Within GGA-PBEsol, Nb solute at the CSL-matched Mo(110)‖Ru(0001) interface (solute coverage 1 atom per 1.05 nm², 15:16 coincidence cell, 24.7° rotation, Ru strained 3% and 0.9%) (remark: the same calculation in r2SCAN missed its lab check; an idealized interface, with no sites tried inside the Ru) is found to have a change in Griffith work of interfacial separation per solute atom (Rice-Wang, negative if embrittling), solute on the ruthenium fracture surface of 0.64 eV.
The band of the Si-H stretch of SiH bonded to three Si (the lower in wavenumber of 2 such; 2 modes per cell) at the reacting site after the step Si-H* + Hf(NEtMe)4 → Si-Hf(NEtMe)3* + HNEtMe on Si(111) with a full monolayer of H in on-top sites (lateral cell size 1.2 nm²) was studied in GGA-PBEsol (remark: the product may have lower forms), where its intensity-weighted average harmonic wavenumber equals 2064 1/cm.
Within r²SCAN+rVV10, a free-standing (100) slab of polar orthorhombic (Pca21) Hf0.5Zr0.5O2 with 6 cation layers (polar direction c, Hf/Zr/Hf/Zr plane sequence, each surface loses 2 O and gains as many NH per 26 Å² cell) (remark: not checked against measurements; sensitive to the arrangement of H; the k-mesh can miss a band edge) is found to have a bulk-based EA of the positively polarized surface of 1.33 eV and an electron affinity E_vac − EC (bulk EC, surface with negative bound polarization charge) of 1.50 eV.
Ga_Si in α-quartz silicon dioxide (space group P3_221) (global-minimum configuration found for each charge state) was studied in DD-r²SCAN (remark: not checked against measurements), where its transition level ε(+/0) measured from the VBM equals 1.84 eV, its rate of change with pressure of ET − EV for the (+1/0) level equals 21 meV/GPa and its pressure dependence of the (+1/0) level depth below EC, d(EC − ET)/dP equals 108 meV/GPa.
Within scalar-relativistic LDA, a free pair of neutral nitrogen and nickel atoms (lowest-lying state found, measured from the free-atom dissociation limit) (remark: not checked against measurements) is found to have an E_int at R = 0.125 Å of 9493.7 eV, an E_int at R = 0.15 Å of 6868.7 eV, an E_int at R = 0.2 Å of 3891.2 eV, an E_int at R = 0.25 Å of 2396.3 eV, an E_int at R = 0.3 Å of 1582.6 eV and an E_int at R = 0.35 Å of 1100.3 eV.
The band of the O-H stretch of hydrogen-bonded OH bonded to two Al (2 modes per cell) at the reacting site before the step O-H* + HfCl4 → O-HfCl3* + HCl on hydroxylated α-Al2O3(0001) (15.3 bridging OH/nm²) (lateral cell size 1.4 nm²) was studied in r²SCAN+rVV10 (remark: such values missed their lab check in r2SCAN+rVV10), where its intensity-weighted average harmonic wavenumber equals 3583 1/cm and its harmonic frequency of the deuterated isotopologue (D replacing H) equals 2608 1/cm.
Within r2SCAN meta-GGA, the 14 non-hydroxyl O atoms (those within 4 Å of the defect) at interstitial H (charge +1; as a hydroxyl; nearest metals Ga at 2.2 Å, Ga at 2.3 Å, Ga at 2.6 Å, Ga at 2.9 Å and Ga at 2.9 Å) in amorphous Ga2O3 (remark: not checked against measurements; a learned potential made the glass; includes a lasting rearrangement of the glass; without the cell's charged background, about 0.2 eV higher per unit of positive charge) is found to have an average O 1s XPS binding-energy shift (initial-state approximation, referenced to the same atoms without the defect) of 0.12 eV.
Within PBEsol on r²SCAN+rVV10 geometries, perovskite SrTiO3:Hf (3 Hf_Ti per 8 f.u.) (one SQS realization, zero-stress geometry, s.g. P1, a ≤ b ≤ c in pseudocubic notation) (remark: this method missed its lab check) is found to have a high-frequency dielectric constant along a of 5.32, an electronic dielectric constant ε∞ along b of 5.33 and a c-axis electronic dielectric constant of 5.37.
Within CCSD(T)//PBE0-D3(BJ), the gas-phase reaction BHI2 → BI + HI (remark: the same calculation in ωB97M-V missed its lab check on main-group barriers; the saddle lies below the separated products) is found to have a one-step enthalpy of activation, 298 K of 318.8 kJ mol⁻¹.
a free-standing (010) slab of polar orthorhombic (Pca21) HfO2 with 6 cation layers (c as the polar axis, 2 surface oxygen exchanged one-for-one for NH on each side per 26 Å² cell) was studied in one-shot HSE06 on r²SCAN+rVV10 orbitals and geometries (remark: not checked against measurements; sensitive to the arrangement of H; the k-mesh can miss a band edge), where its electron affinity E_vac − EC (bulk EC, avg. of both faces) equals 0.45 eV.
HF2⁻-mediated Si–O bond scission in aqueous Si(OH)3-OZr(OH)3 (a molecular model of zirconium silicate) (3 extra explicit H2O, [etchant] = 1 M, associative pathway) was studied in LC-ωPBE-D3(BJ)/SMD//B3LYP-D4 (remark: this method missed its lab check; the metal has fewer neighbors than in many solids, so may react far more easily than its film; the metal may hold too few waters; forms with a further bridge, which can be much lower, were left out), where its activation free energy at 25 °C (largest rise from the reactants or any earlier minimum) equals 50.6 kJ mol⁻¹ and its log₁₀(k_TST/s⁻¹) per bond (25 °C, [etchant] = 1 M) equals 3.9.
Within LAK ΔSCF on r²SCAN geometries, a Zn atom (neighbours O at 2.01, 2.13, 2.15, 2.26 and 2.34 Å; H at 1.71 Å; nearest metal Zn at 2.82 Å; 1.71 Å from the defect) at interstitial H (charge -1; as H on metal; nearest metals Zn at 1.7 Å, Zn at 1.7 Å, In at 2.6 Å, Zn at 2.8 Å and Zn at 3.0 Å) in In-Zn-O in the amorphous phase (In:Zn at. ratio 1:3) (remark: not checked against measurements; a learned potential made the glass; usually not the lowest form at this charge; includes a lasting rearrangement of the glass; without the cell's charged background, about 0.2 eV higher per unit of positive charge) is found to have a Zn 2p core-level shift (CLS) from the mean Zn binding energy in the pristine film of -0.19 eV.
gaseous InClBr2 (name: dibromochloroindium) was studied in ωB97X-D3(BJ), where its harm. freq. (mode 1/6, ascending) equals 64 1/cm, its harm. freq. (mode 2/6, ascending) equals 82 1/cm, its harm. freq. (mode 3/6, ascending) equals 90 1/cm, its harm. freq. (mode 4/6, ascending) equals 249 1/cm, its harm. freq. (mode 5/6, ascending) equals 307 1/cm and its harm. freq. (mode 6/6, ascending) equals 398 1/cm.
Within HSE06 on r²SCAN geometries, the 18 Ga atoms in amorphous InGaZnO_x (In/Ga/Zn molar ratio 2/1/1) (defect-free, melt-quenched sample 4) (remark: such values missed their lab check; a learned potential made the glass) is found to have a mean absolute ⁷¹Ga quadrupolar coupling constant C_Q over all sites of 14.4 MHz, an average absolute nuclear quadrupole coupling constant (C_Q) of ⁷¹Ga for the 11 sites with 4-fold oxygen coordination of 15.0 MHz and an average absolute nuclear quadrupole coupling constant (C_Q) of ⁷¹Ga for the 6 sites with 5-fold oxygen coordination of 12.9 MHz.
Within PBE0-D3(BJ)/SMD//B3LYP-D4, the aqueous cleavage of the Ga-O bond of Ga(OH)2(H2O)-OSn(OH)3 (a cluster model of an oxide of In, Ga, Zn or Sn, such as IGZO or ITO) by oxalic acid (3 additional explicit H₂O, etchant at 1 mol L⁻¹, path starting with binding of the new group at the metal center) (remark: this method missed its lab check; includes the metal's uptake of water; the metal may hold too few waters; forms with a further bridge, which can be much lower, were left out) is found to have a ΔGRC relative to isolated reactants (T = 25 °C) of -68.3 kJ mol⁻¹, a G_rel of the 1st TS (forming Ga–O bond, 25 °C, zero at separated reactants) of -57.5 kJ mol⁻¹, a free energy of intermediate 1 (bond not yet cleaved, new ligand other than water bound to the metal) at 25 °C with respect to the separated reactants of -72.0 kJ mol⁻¹, a ΔG‡(TS2) with respect to the separated reactants for Ga–O bond formation at 25 °C of -55.7 kJ mol⁻¹, a Gibbs energy of the 2nd intermediate with respect to the infinitely separated reactants at 25 °C (bond retained, new group other than water coordinated to the metal) of -114.4 kJ mol⁻¹ and a Gibbs free energy of TS3 (Ga-O bond cleavage) relative to the separated reactants at 25 °C of -58.8 kJ mol⁻¹.
Within HSE06 on r²SCAN+rVV10 geometries, antipolar orthorhombic (Pbca) HfO2 with Gd on 6.25% of the cation sites, Sc on 6.25% of the cation sites and compensating vacancies on 3.12% of the O sites (stress-free, one quasi-random Hf28Gd2Sc2O62 cell) (remark: not checked against measurements) is found to have a ΔE vs. Pca2_1 of -5.6 meV per formula unit.